wurtzite zinc monoxide, point defect Ni(Zn), charge 0, spin 1, about Cs symmetry, nucleus: Ni with 4 O at 1.96 to 1.99 Å, part of the defect and with the most spin; DD-PBE0 on HSE06 geometries (remark: not checked against measurements); nickel-61 quadrupolar coupling constant CQ -30.4 MHz